Computed values

monoclinic HfZrO4 (P21, No. 4), Ge at the Hf position, an ordered alloy; HSE (remark: the carriers may be the host's own; a charge may not be stable); most positive stable charge state: 2 e
amorphous In-Ga oxide (In:Ga = 1:1), O atom (bonded to 1 In and 3 Ga; 2.99 Å from the defect) at interstitial H (charge +1; as a hydroxyl; nearest metals Ga at 2.4 Å, In at 2.6 Å, In at 2.6 Å, In at 2.9 Å and In at 3.2 Å); LAK on r²SCAN geometries (remark: such values missed their lab check; a learned potential made the glass); NQCC C_Q for ¹⁷O: -2.14 MHz
elementary step SiI2* → SiI* + I* at the Co/Si-terminated (100) surface of CoSi; optB88-vdW//rev-vdW-DF2 (remark: the same calculation in rev-vdW-DF2 missed its lab check); energy barrier for the surface reaction from the adsorbed initial state: 0.14 eV; transition-state energy relative to the gas-phase reactant: -3.29 eV
tetragonal HfSiO4 (I41/amd, No. 141), Y at the Si position; G0W0 from r²SCAN + r²SCAN relaxation energies (remark: the carriers may be the host's own; a charge may not be stable; less sure for a partly filled d or f shell; the host's gap may be too narrow; the carriers probably lie mostly on the host's atoms; not converged with the cell's size; not checked against measurements); (3+/2+) CTL above the VBM: 0.74 eV
layered hexagonal (held flat) GaN with Sc on 33.3% of the cation sites, clamped to the wurtzite phase's (0001) plane at -3% biaxial strain, one quasi-random Ga32Sc16N48 cell; r²SCAN+rVV10 (remark: the same calculation in HSE06 missed its lab check); calculated energy band gap (counting any defect levels): 2.0 eV
cubic GaAs (F-43m, No. 216), in tension along [110], other stresses relaxed; r²SCAN; tensile Cauchy stress σ at a strain of 1%: 1.17 GPa; tensile Cauchy stress σ at a strain of 2.5%: 2.84 GPa; tensile Cauchy stress σ at a strain of 5%: 5.34 GPa; tensile Cauchy stress σ at a strain of 7.5%: 7.41 GPa; tensile Cauchy stress σ at a strain of 10%: 9.15 GPa; tensile Cauchy stress σ at a strain of 12.5%: 10.6 GPa
bare molybdenum(110), reaction MoO2Cl2 → MoO2Cl* + Cl* at a full inhibitor layer of butylamine (bound by BuNH2 → C4H10N* + ½ H2; 5.9 per nm²), less one molecule per cell,, 1.54 nm² cell, gas at 10 Pa; transition-state theory on rev-vdW-DF2//r²SCAN+rVV10 (remark: not checked against measurements; from a constrained structure, not a true saddle; the adsorbed precursor is ionized, so this holds only at about one per cell; the inhibitors move aside, over an unknown barrier; the rate leaves out the wait in a deeper state, so may be far too fast; the top may be a constrained point on the way into the layer; with estimated vibrations); log₁₀ of the net reaction rate per surface site (s⁻¹) at 250 °C, side reactions ignored: -7.1; log₁₀ of the net reaction rate per surface site (s⁻¹) at 400 °C, side reactions ignored: -5.6; log₁₀ of the net reaction rate per surface site (s⁻¹) at 550 °C, side reactions ignored: -4.6
monoclinic InGaZnO4 (P2/m, No. 10), Al-vacancy pair (Al_Zn–V_Zn), Ga and Zn ordered in rows, charge 0, spin 1/2, about C1 symmetry, nucleus: O with 3 In at 2.10 Å, 3.1 Å from the atom with the most spin; r²SCAN on HSE06 geometries (remark: this charge is never the stable one; in a test radical the isotropic part was over 25% off the all-electron value); isotropic ¹⁷O hyperfine constant A_iso: -14.1 MHz; anisotropic part b of the ¹⁷O hyperfine interaction (A∥ = a_iso + 2b): -11.3 MHz
amorphous Ta2O5 with 4.7 OH per 100 Å² of surface, reaction O-H* + Mo(PhEt)2 → O-Mo(PhEt)(PhEt·H)* (Mo(PhEt)2 = bis(ethylbenzene)molybdenum), 1.27 nm² cell, gas at 10 Pa; transition-state theory on HSE06-D3(BJ)//r²SCAN+rVV10 (remark: r2SCAN+rVV10 missed its lab check on sticking probabilities; a lower path may exist; crowded by its periodic images; one patch of a glass that a learned potential made; the slab has a lower form); Arrhenius activation energy of the reaction from the adsorbed state at 250 °C: 1.33 eV; common logarithm of the forward reaction rate coefficient (per second, from the adsorbed state) at 250 °C: -0.3; log10(forward TOF / s⁻¹) at 250 °C, without the back reaction: -0.5
GaP, interstitial Ga, charge +2, spin 1/2, about Td symmetry; DD-PBE0 on HSE06 geometries; total net spin on gallium atoms: 0.60 electrons; total net spin on phosphorus atoms: 0.40 electrons
OH⁻ attack on SiH2(OH)–OSiH3 (molecular model of HSQ) in water with cleavage of the Si–O bond, 3 further explicit waters, etchant at 1 mol/L, associative path; DLPNO-CCSD(T)/CBS//B3LYP-D4 plus ωB97M-V/SMD solvation (remark: this method missed its lab check); activation free energy at 25 °C (largest rise from the reactants or any earlier minimum): 55.3 kJ mol⁻¹; log10 of the Eyring rate constant per bond (s⁻¹) at 25 °C and 1 M etchant: 3.1
wet-etch step in which aqueous F⁻ breaks the Si-Br bond of SiH(SiH3)2-Br (a model cluster for silicon previously etched with a halogen), 3 further explicit waters, etchant at 1 mol/L, associative path; r²SCAN-D4/SMD//B3LYP-D4 (remark: this method missed its lab check; no saddle was found, so a constrained structure stands in for it); free energy of the Si–F bond-forming transition state TS1 relative to the isolated reactants at 25 °C: 32.0 kJ mol⁻¹; ΔG of TS2 vs. separated reactants (Si–Br cleavage, 25 °C): -8.6 kJ mol⁻¹
Co on W's site beside a vacancy of Se in free-standing monolayer 2H-WSe2; r²SCAN+rVV10 (remark: a lower bound, as the guest's own compounds aren't counted; not checked against measurements); defect formation energy in the neutral charge state, W-rich limit, hcp Co reference: 3.75 eV; defect formation energy in the neutral charge state, Se-rich limit, hcp Co reference: 2.94 eV
a free-standing (100) film of 6 cation layers cut from polar orthorhombic (Pca21) ZrO2, polar axis c, 1×2 cell, bare, doped with 2 Al for Zr and 1 O vacancy per 51 Å² cell, dopants in the second cation layer; r²SCAN+rVV10 (remark: not checked against measurements; the doped film is only metastable; the k-mesh can miss a band edge); vacuum level on the side nearer the dopants minus the valence band edge energy: 7.42 eV; far-side ionization potential (IP): 7.53 eV; EA (surface nearest the dopants): 3.47 eV; depth of the conduction band minimum below the vacuum level of the far face: 3.58 eV; calculated energy band gap (counting any surface states): 4.0 eV
Al solute at the (10-13)[1-210] symmetrical tilt grain boundary in hcp Ru, one solute atom per 0.67 nm²; GGA-PBEsol (remark: only its sign in r2SCAN was checked against measurements); Rice-Wang ΔW_sep per solute, most favorable free-surface site on either side of the fracture (< 0 embrittling): -0.84 eV
the gas-phase ion-pair formation e⁻ + CrO2I2 → CrO2I⁻ + I⁺ + e⁻; ωB97M-V//ωB97X-D3(BJ) (remark: not checked against measurements; unsure, as CCSD(T) disagrees; the double hybrid and the other functionals disagree; includes a large, rough spin-orbit shift); thermochemical threshold at 0 K: 7.99 eV
monolayer H-terminated Si(110) (one H per top Si atom) after adsorbing 0.8 HCl molecules per nm², 1.25 nm² cell; RPBE//r²SCAN+rVV10 (remark: a rebuilt layer, which a real surface needn't reach; r2SCAN+rVV10 missed its lab check on level shifts); ΔE_vac vs. the unmodified surface (referenced to the potential deep in the slab): 0.20 eV
interstitial H near a-SiO2 on a-InGaZnO4, model 2, 3.5 Å into the amorphous InGaZnO4 from interface 2, bonded to 1 O at charge +1, bonded to 1 Ga + 1 In at charge -1; HSE (remark: one site in one model; one charge is only metastable; not converged with the cell's size; its depth differs with its charge; this method missed its lab check; includes rebonding); mass-weighted displacement ΔQ between charge states +1 and -1: 15.5 amu^½ Å
adsorbed CHCCHCHC on Si-terminated NbSi2(10-12); rev-vdW-DF2; net Bader charge of the adsorbate: -3.46 e; change in work function due to adsorption of one adsorbate per 1.53 nm²: -0.34 eV; wavenumber of the stiffest harmonic adsorbate mode: 3008 1/cm
bare, unpassivated NiSi(010) (space group No. 62, Pnma setting, b shortest), surface Ni atom (bonded to H and 5 Si, and to Si of the adsorbate; 0.2 Å above the adsorbate-free surface's top heavy atom) beside reacted SiH3Cl (split into SiH3 (on Ni and Si) and Cl (on Si)), coverage 0.89 per nm²; r²SCAN+rVV10 (remark: the thin slab distorts; the surface is metastable, as it has a lower form; other products may be lower); d(Ni–H): 1.60 Å; shortest Ni–Si bond length: 2.32 Å; d_max(Ni–Si): 2.64 Å; Ni–Si bond length to the adsorbate: 2.32 Å
aqueous conversion of [Fe(C2H7NO)(H2O)4]²⁺ (octahedral, quintet, ligand bound by 1 alcohol OH and 1 amine N, protonated at coordinated alcohol O) to [Fe(C2H7NO)(H2O)5]²⁺ (octahedral, quintet, ligand bound by 1 alcohol OH, protonated at coordinated alcohol O), balanced by liquid water; ligand, in any protonation state: ethanolamine; LC-ωPBE-D3(BJ)/SMD//B3LYP-D4 with no outer waters (remark: not checked against measurements); standard Gibbs free energy change at 25 °C: 28.4 kJ mol⁻¹
amorphous SiO2 with 4.1 OH per 100 Å² of surface, Hf(NO3)4 adsorbed on a full inhibitor layer of bis(dimethylamino)dimethylsilane (bound by SiMe2(NMe2)2 + H* → SiC4H12N* + C2H7N; 2.1 per nm²), 1.45 nm² cell; r²SCAN+rVV10 (remark: one patch of a glass that a learned potential made; the slab has a lower form); minimum O(molecule)–Si(surface) distance: 3.23 Å; elevation of the precursor's Hf above the highest non-hydrogen atom of the undisturbed layer: 1.5 Å; net Bader charge of the adsorbed molecule: -0.05 e
bixbyite In2O3 (Ia-3), Mg on In's site, C2-symmetric In site, charge -1, no free-carrier scattering, 1e20 defects/cm³; HSE06 (partly with r²SCAN force constants) + T-matrix and Boltzmann transport (remark: the same calculation in r2SCAN missed its lab check on dopants that give free carriers; the defect's scattering is probably a little low); LTC at 300 K with a 20 nm boundary MFP: 3.62 W m⁻¹ K⁻¹; LTC at 300 K with a 100 nm boundary MFP: 5.95 W m⁻¹ K⁻¹; LTC at 300 K with a 1000 nm boundary MFP: 9.84 W m⁻¹ K⁻¹
dissociative electron ionisation of an isolated IrF3Cl molecule into IrF3⁺, atomic chlorine and 2 outgoing electrons; PBE0-D3(BJ)//ωB97X-D3(BJ) (remark: not checked against measurements; includes a large, rough spin-orbit shift; a ground state's spin is unsure); thermochemical threshold at 0 K: 13.75 eV